Simulation summary

| Crystal | Symmetry | Method | Density of states at the Fermi energy [per eV per atom] |
|---|---|---|---|
| Sc4Rh12P | Im-3m | r2SCAN meta-GGA | 0.91 |